Simulation summary

cubic antiperovskite Li3OCl / MACE-MPA-0 (machine-learned potential) / V/N 12.0 Å³ per atom
TaS2, 2D slab, 2L, θ = 0°, S-over-hollow registry / LDA / near-Fermi-level density of states (DOS, window half-width ≈ 0.2 eV) 0.746 states/eV per atom